[PBEsol] BaCaO₂ (P6₃/mmc, no. 194): C13 = 50.38 GPa, C33 = 190.5 GPa, C44 = 46.77 GPa, Poisson's ratio (Voigt–Reuss–Hill average) = 0.275, polycrystalline P-wave velocity = 5.467 km/s, aggregate shear-wave velocity V_S = 3.048 km/s
[PBEsol] BeCdZnTe₂Se (C2, no. 5): m_e* = 0.12 m_e